Calculated properties

bilayer of GaSe-type Ga2SeTe (Se-Ga-Ga-Te from the bottom) on ZrSe2 sliding from AbC AbbA to AbC BccB stacking, stacking sequence read from the bottom up, capital letters denote anions, lattice-matched by strain by HSE06-D3(BJ) on r²SCAN+rVV10 geometries (remark: not checked against measurements) => change in the electrostatic potential step (vacuum above minus below) -13.2 mV, switchable 2D polarization (half the magnitude of the change in the vertical dipole per area) 0.058 pC/m